Computed values

Formula & Symmetry & Method & Bulk modulus [GPa] \\
\hline
Mg3ZrCu4 & Im-3m & PET-OMat-S (machine-learned potential) & 77 \\
tetragonal CaLa$_2$Hg$_3$ & P4/mmm & SevenNet-0 (machine-learned potential) & 43 \\
trigonal ScCu$_2$AlO$_4$ & P$\bar{3}$m1 & PBEsol & 160 \\
tetragonal LiCuGa$_2$Se$_4$ & I$\bar{4}$ & PBEsol & 53 \\